formula; space group; case; theory; result
triclinic SnC2N2Se2; P-1; -; HSE06; calculated smallest direct gap 2.912 eV
orthorhombic ordered Cd0.2Hg0.2Zn0.6Se; Imm2; +2% biaxial strain parallel to (001); HSE03; calculated smallest direct gap 1.286 eV
hexagonal MgSnSSe; P63mc; lattice parameters set to CdSnSSe values; LDA; calculated smallest direct gap 1.527 eV
monoclinic C4O2S4; P21/c; at 0.5 gigapascals; HISS; "calculated smallest direct gap 3.927 eV; hole mass (harmonic mean over directions) 3.659 m_e"
rhombohedral Cd2InSbO6; R3; uniaxial [0001] strain of +2.25%; HSE06; "calculated smallest direct gap 2.305 eV; energy relative to the unstrained cell 2.805 meV/atom; uniaxial stress, positive in tension 3.370 GPa"
trigonal MgHfF6; P-31c; -; MN12-SX; "calculated smallest direct gap 10.32 eV; median energy of the optical transitions 16.36 eV"
monoclinic ordered Cs2Cd0.5Zn0.5Ge; C2/m; -1.5% biaxial strain parallel to (001); GLLB-SC; calculated smallest direct gap 1.292 eV
trigonal CsK2Cl3; P-3m1; -; AM05; calculated smallest direct gap 5.005 eV